LiLuF$_{4}$ [No. 88]
functional: PET-MAD-S 1.6+D3(BJ) (machine-learned potential)
mean atomic volume: 11 A^3/atom

CoNi5In2 [I4/mmm]
functional: PBEsol
calculated bandgap: 0.0 eV

Ag2Zn8Ga [C2/m], (100) surface, 6.7 Å film
functional: LDA
workfunction: 4.7 eV

Zr3TiPd12 [P-3m1]
functional: HISS
mean atomic volume: 16 A^3/atom

YZr5In6 [Immm], (001) surface, 6.7 Å film
functional: SevenNet-l3i5 (machine-learned potential)
surface energy: 1.1 J/m²

Sc$_{2}$SbTe [No. 160], (11-20) facet, 8.1 Å thick film
functional: PBEsol
workfunction: 3.9 eV

TiTcCoSn [No. 216]
functional: AM05
remark: doubtful: it includes the strain energy of another functional's geometry
formation enthalpy: -0.3 eV atom⁻¹

Ti$_{3}$TaC [No. 12], neutral Ti vacancy (13-fold site), 30-atom supercell, elemental reference states
functional: r2SCAN
formation energy E$_{f}$: 3.2 eV